| Crystal | Symmetry | System | Method | Result |
|---|---|---|---|---|
| tetragonal Sc3Al2N5 | I4/mmm | - | TPSS | calculated minimum direct band gap 0.307 eV |
| monoclinic SiC | Cm | - | r2SCAN | average of the 4 shortest interatomic distances from the C site 1.770 angstrom |
| WMoN2 | P3m1 | -2.4% biaxial strain in the (0001) plane | PBE | electronic DOS in a window of about ±0.2 eV centered on the Fermi energy 0.350 states/eV per atom; strain energy 29.83 meV atom⁻¹; direction-averaged in-plane stress σ_ip (positive for tension) -19.68 GPa |
| W2MoS6 | - | atomically thin sheet | PBEsol | unit cell dimension a 3.144 angstrom; lattice parameter b 16.34 angstrom; avg. NN distance r_NN 2.395 angstrom; vertical distance between the top and bottom atoms 3.135 angstrom; min. W–1NN distance 2.391 angstrom; longest W–neighbour distance in the first coordination sphere 2.401 angstrom |